crystal	space group	case	functional	energy of formation [eV/atom]	experiment
Ag2Cs3O4	Cmcm	-	DFT (r2SCAN)	-0.90	-
Ag3K3P2	R-3m	-	DFT-PBE	-0.35	-
FeNaCs2Br6	Fm-3m	-	r2SCAN+rVV10	-1.50	-
TaF3	P63/mmc	no spin	r2SCAN+rVV10	-2.33	-
NbO2	Immm	-	DFT (r2SCAN)	-2.76	NbO2 (I41/a): formation enthalpy = -798.15 kJ/mol (298 K)
RuNi2Li3O6	C2/m	-	r2SCAN+U	-1.61	-
FeNaP	P4/nmm	ISPIN = 1	DFT (r2SCAN)	-0.39	-
Zn36Nd6Ba11Na	Imm2	-	DFT-PBEsol	-0.23	-
IrOs2Mo	Cmcm	-	DFT (r2SCAN)	-0.21	-
Sn2Pd2La	P4/nmm	-	DFT (r2SCAN)	-0.86	-
WMg3N4	I-42m	-	DFT (r2SCAN)	-1.04	-
IrCoB2	Pmc2_1	-	DFT (r2SCAN)	-0.17	-
MnCoNiF6	P-31c	-	r2SCAN+U	-2.50	-
Ir4ZrCaSi4	P4/mmm	-	DFT (r2SCAN)	-1.01	-
Na2In3	P4132	-	DFT (r2SCAN)	-0.15	-
ReMoN	P6_3mc	-	DFT (r2SCAN)	-0.28	-